Q: What does r2SCAN ΔSCF on r2SCAN+rVV10 geometries give for a surface Mo atom (bonded to O and 10 Mo, and to 2 C of the adsorbate; 1.0 Å below the adsorbate-free surface's top heavy atom) beside intact adsorbed tricarbonyl(1,3-cyclohexadiene)ruthenium on Mo(110) surface with a 1/2 ML (2×1) oxygen overlayer in threefold sites (surface coverage 0.89 nm⁻²) (remark: its lab check passed, but had no case like this; a bond of the surface opens)?
A: The core-level Mo 3d5/2 binding energy (from the Fermi level, calibrated to one measured line) is 228.33 eV, the core-level Mo 3d5/2 binding-energy shift (relative to the substrate's own line) is 0.44 eV, the initial-state part of the Mo 3d5/2 shift (relative to the substrate's own line) is 0.57 eV and the final-state (screening) part of the Mo 3d5/2 shift (relative to the substrate's own line) is -0.13 eV.